cubic ordered In<sub>0.25</sub>Al<sub>0.75</sub>As in P-43m, no. 215, silicon-for-aluminum substitution (Si<sub>Al</sub>), an ordered alloy, in the growth that favours it most, with chemical potentials relative to the elements of -0.16 eV for Si and -1.16 eV for Al by r2SCAN with HSE06 band edges (remark: not checked against measurements) => formation energy (charge +1, Fermi level at VBM) -0.59 eV, formation energy (charge 0, Fermi level at VBM) 1.48 eV, formation energy (charge -1, Fermi level at VBM) 3.46 eV, formation energy (E<sub>F</sub> = E<sub>g</sub>/2) 0.49 eV
α-cristobalite SiO<sub>2</sub>(101) slab bearing 4.9 single silanols (≡Si-OH) per square nanometer of surface, band of the O-H stretch of OH bonded to Hf and Si (one mode per cell) at the reacting site before the step O-HfCl2(OH)* + H2O → O-HfCl(OH)2* + HCl (earlier: HfCl4 binds at O-H and loses Cl as HCl, then H2O replaces the grafted group's Cl with OH, releasing HCl), 1.6 nm² cell by rev-vdW-DF2 (remark: not checked against measurements) => I<sub>IR</sub> per cell (E ⊥ surface) 6.3 km/mol
amorphous-state AlF<sub>3</sub>, ligand transfer F* + B(CH3)3 → CH3* + BF(CH3)2, which hands CH3 to a top Al atom (originally bonded to 5 F), 1.39 nm² cell by transition-state theory on HSE06-D3(BJ)//r2SCAN+rVV10 (remark: r2SCAN+rVV10 missed its lab check on barriers; a higher saddle may lie on the way; one site of one small amorphous model) => base-10 logarithm of the forward rate per unoccupied site in s⁻¹, from the gas at 1 Torr, 150 °C -6.5, base-10 logarithm of the forward rate per unoccupied site in s⁻¹, from the gas at 1 Torr, 250 °C -5.3, base-10 logarithm of the forward rate per unoccupied site in s⁻¹, from the gas at 1 Torr, 350 °C -4.4, lg(k/s⁻¹) at 150 °C, reactant already adsorbed -0.5, lg(k/s⁻¹) at 250 °C, reactant already adsorbed 1.9, lg(k/s⁻¹) at 350 °C, reactant already adsorbed 3.5
monoclinic HfO<sub>2</sub> in P2<sub>1</sub>/c, no. 14, copper–calcium complex (Cu<sub>i</sub>–Ca<sub>Hf</sub>), charge 0, spin 1/2, about C1 symmetry, nucleus: Cu with 4 O at 1.90 to 1.94 Å, 1 Ca at 2.52 Å and 1 Hf at 2.58 Å, part of the defect and with the most spin by r2SCAN on HSE06 geometries (remark: not checked against measurements) => C<sub>Q</sub>(⁶³Cu) 9.56 MHz
In-substituted wurtzite GaN (16.7% cation-site substitution), (0001) film at +2% biaxial strain, one quasi-random Ga40In8N48 cell, uniform polarization reversal through the layered hexagonal structure by r2SCAN+rVV10 (remark: not checked against measurements) => switching barrier E<sub>b</sub> 457.1 meV per formula unit, energy offset of the reversed-polarization state from the starting state, without dopant migration 0.1 meV per formula unit, ferroelectric polarization P<sub>s</sub> along c, half of the total reversal 2P_s 121.2 μC/cm²
polar orthorhombic (Pca21) ZrO2 with Ga on 6.25% of the cation sites and compensating vacancies on 1.56% of the O sites, (001) film at +1% biaxial strain, one quasi-random Zr30Ga2O63 cell, uniform polarization reversal with oxygen crossing the cation planes, through Pbcm by DFT (LDA) (remark: the same calculation in r2SCAN+rVV10 missed its lab check; real films switch at far lower fields) => intrinsic coercive field for forward switching, from the steepest slope of the energy path 15.6 MV/cm, intrinsic coercive field from the maximum slope of the switching path, backward 13.7 MV/cm
gas-phase ligand exchange Ru(CH3)Cp(CO)2 + SiH3N(CH3)2 → Ru(N(CH3)2)Cp(CO)2 + SiH3CH3 by ωB97X-D3(BJ) => Ru-N distance (new bond, first product) 2.07 Å, Mayer bond order of the first product's new ruthenium–nitrogen bond 0.82, q_Ru (Hirshfeld, product 1) 0.38 e, new Si–C bond length in the second product 1.87 Å, Mayer bond order between the newly bonded Si and C atoms in the second product 1.10, Hirshfeld charge of the silicon atom in the second product 0.31 e
a-In–Ga–Zn–O with cation ratio In:Ga:Zn = 2:1:2, Zn atom (neighbours O at 1.90, 1.96 and 1.97 Å; H at 1.70 Å; nearest metal Zn at 2.66 Å; 1.7 Å from the defect) at an O vacancy with one H 2.3 Å away (charge -1; as H on metal; the missing O was bonded to 2 In and 1 Zn; the metals nearest to the vacant site are In at 1.6 Å, In at 1.8 Å, Zn at 2.3 Å, Zn at 2.8 Å and Zn at 3.3 Å) by LAK on r2SCAN geometries (remark: such values missed their lab check; a learned potential made the glass; metals trap two of the electrons, and in HSE06 such forms are almost never as stable as charge +1) => ⁶⁷Zn quadrupolar coupling constant C_Q -7.6 MHz, EFG asymmetry parameter η 0.88
GaN(10-10) with all top-layer Ga capped by one F and all top-layer N by one H, plus 2.0 adsorbed HF per nm², 0.99 nm² cell by r2SCAN+rVV10 => mean net atomic charge (Bader) of added F with 1 H neighbors -0.77 e, d_F-H (avg.), added F bound to 1 H 0.946 Å
tetragonal (P42/nmc) Hf0.5Zr0.5O2 with Mg on 6.25% of the cation sites and compensating vacancies on 3.12% of the O sites, clamped to the polar phase's (111) plane at 0% biaxial strain, in its own lowest orientation, one quasi-random Hf15Zr15Mg2O62 cell by HSE06 on r2SCAN+rVV10 geometries (remark: the same calculation in r2SCAN+rVV10 missed its lab check; the tetragonal cell is distorted, and is tetragonal only on average) => relative energy (polar Pca2_1 film = 0) 5.8 meV per formula unit
clean Si(001)-2×1, strained by −3.0% in its plane, reaction S (adatom) + Si (top layer) → S (top layer) + Si (adatom) (incorporation of an adatom), 2.22 nm² cell by r2SCAN+rVV10 => mean length of the bonds between the sulfur adatom and neighbouring substrate atoms 2.17 Å, average S–host bond length for S in the top layer 2.30 Å
the reaction Si3H8* → SiH3SiH2SiH2* + H* on Ni/Si-terminated NiSi(111) precovered with 1.9 Me-amd per nm², 1.54 nm² cell, Me-amd: N,N'-dimethylacetamidinate by harmonic transition-state theory on optB88-vdW//rev-vdW-DF2 (remark: the same calculation in rev-vdW-DF2 missed its lab check on clean surfaces' barriers; the layer rearranges into a higher form than its reference, and a lower one may exist; the search may have missed a lower arrangement of the layer; the saddle is mainly another motion than the bond's breaking; may be too fast, as any rise to the separated fragments isn't counted; a reactant or product has no intact minimum) => decadic logarithm of the reactive sticking coefficient at 300 °C in the absence of blocking by the layer -2.6
monoclinic Ga<sub>2</sub>O<sub>3</sub>, cadmium-for-gallium substitution (Cd<sub>Ga</sub>), in its lowest form at each charge by DFT-r2SCAN (remark: not checked against measurements) => relaxation volume ΔV<sub>rel</sub> of the +1 charge state, Fermi energy at the valence band edge 8.2 Å^3, relaxation volume in charge state +1 with the Fermi level at the conduction band minimum 15.4 Å^3
orthorhombic TiSi in Pnma, no. 62, zinc-for-silicon substitution (Zn<sub>Si</sub>) by PBEsol on r2SCAN geometries (remark: not checked against measurements) => solution energy of Zn relative to bulk Zn and bulk Si 1.26 eV
BeSe in F-43m, in shear on (111) along [1-10], other stresses relaxed by DFT-r2SCAN => strain perpendicular to the slip plane at a shear strain of 38.5% 1.6 %, strain perpendicular to the slip plane at a shear strain of 39.4% 2.0 %
germanium vacancy close to the Ge(001)/SiO<sub>2</sub> interface, 2.0 Å into the Ge from interface 1, at a site bonded to 4 Ge by DFT-r2SCAN (remark: one site in one model; one charge is only metastable; not converged with the cell's size; the same calculation in HSE06 missed its lab check) => thermodynamic charge-state transition energy (0/-1) from the top of the germanium valence band -0.06 eV, thermodynamic charge-state transition energy (0/-2) from the top of the germanium valence band -0.06 eV, thermodynamic charge-state transition energy (-1/-2) from the top of the germanium valence band -0.06 eV, thermodynamic charge-state transition energy (-2/-3) from the top of the germanium valence band 0.79 eV, thermodynamic charge-state transition energy (-3/-4) from the top of the germanium valence band 1.66 eV